Calculated properties

Crystal, Space group, Functional, Volume per atom [A^3/atom]
KNa2Cl3, P-3m1, r2SCAN, 24.8
K2CrH2F8, P21/c, r2SCAN+U, 13.6
Y2Zr4Ga3N3, C2/c, r2SCAN, 17.0
Hg3BeTe4, I-42m, r2SCAN+rVV10, 31.0